Computed values

crystal  symmetry  system  theory  remark  ionization potential [eV]  experiment
HgZn₄S₂Te₃ (010) surface  Cm, monoclinic  film thickness 8.3 Å  vdW-DF3-opt1  -  5.51  -
MgCdTe2  Pmc21  (110) surface, 4.0 Å film  DFT-PBEsol  -  5.56  -
CsAgBr2  P4/nmm  (001) surface, 10.1 Å film  DFT-PBEsol  -  5.09  -
CdI2  -  S substituting for I in a sheet, 1 in 24  DFT-HSE06  -  7.02  -
NaICl₂ (101̄0) surface  P6₃/mmc, hexagonal  film thickness 15.2 Å  MS0  -  6.35  -
GaSF  -  point defect Cd_Ga in a sheet, 1 out of 12  DFT-r2SCAN  doubtful  8.54  -
MgHg₂SSe₂ (110) surface  Cmc2₁, orthorhombic  film thickness 12.6 Å  HSE12  -  6.36  -
Pb2SnSTe2  P3m1  (11-20) surface, 11.0 Å film  DFT-HSE06  -  4.85  -
MnRhCl₆  C2, monoclinic  atomically thin sheet, 1 layer thick  DFT-HSE06  -  7.72  -
BaAg₂SnS₂Se₂ (100) surface  C2, monoclinic  film thickness 12.3 Å  mBEEF  -  5.23  -
Ga₃AlBAs₅ (100) surface  Imm2, orthorhombic  film thickness 7.7 Å  DFT-r2SCAN  -  5.01  -
SrTe₂ (100) surface  I4/mcm, tetragonal  film thickness 10.4 Å  PBEsol+D3  -  4.79  -
baryte (BaSO₄)  -  (100) slab, film thickness 8.8 Å  DFT-PBEsol  -  6.09  -
SnGeSe4  C2/c  sheet, 1 layer  rVV10  -  5.94  -
Rb₂LiRhH₆ (112̄0) surface  P3̄m1, trigonal  film thickness 11.8 Å  DFT (LDA)  -  4.44  -
Te (010) surface  P2₁2₁2₁, orthorhombic  film thickness 4.2 Å  DFT-r2SCAN  -  5.14  Te (P3121): ionisation energy = 4.9 eV (photoemission threshold)
K₂HSBr (010) surface  P2₁/m, monoclinic  film thickness 7.2 Å  r2SCAN+D4  -  4.95  -
Si₃CSn₂ (010) surface  Cm, monoclinic  film thickness 3.8 Å  DFT-HSE06  -  5.09  -
AgSbS₂ (010) surface  P2/c, monoclinic  film thickness 11.4 Å  DFT (LDA)  -  4.83  -
GaAl₄Sb₅ (100) surface  I4̄m2, tetragonal  film thickness 6.5 Å  DFT-HSE06  -  5.25  -
CaTiF₆ (100) surface  C2/m, monoclinic  film thickness 12.3 Å  DFT-HSE06  -  10.84  -
MgPb₄Se₅ (100) surface  C2/m, monoclinic  film thickness 6.1 Å  HISS+SOC  -  5.13  -
LaCrF₆ (001) surface  Fm3̄m, cubic  film thickness 4.2 Å  DFT-PBEsol  -  5.03  -
Mg₃BN₃ (0001) surface  P6₃/m, hexagonal  film thickness 8.9 Å  DFT-r2SCAN  -  5.03  -
h-BN  P63/mmc  sheet, 3 layers  DFT-HSE06  -  6.59  -
Ca₂MgO₃ (112̄0) surface  P3̄m1, trigonal  film thickness 9.7 Å  DFT (LDA)  -  3.81  -
LiCl  P42/mnm  (001) surface, 11.8 Å film  DFT (LDA)  -  7.58  -
SbSe₂  C2/m, monoclinic  atomically thin sheet, 2L  r2SCAN+D3(BJ)  -  5.03  -
ZnAl₄As₄Se (112̄0) surface  R3m, rhombohedral  film thickness 6.0 Å  DFT-r2SCAN  -  5.54  -
Al3AsSb2  P63mc  (10-10) surface, 11.0 Å film  DFT-r2SCAN  -  5.02  -
Li₂O  -  film with its surfaces parallel to the (311) planes, thickness ~14 Å, Ag replacing the outermost Li atoms  TM  -  4.70  -
NaBeP (100) surface  P4/nmm, tetragonal  film thickness 5.6 Å  vdW-DF3-opt1  -  3.94  -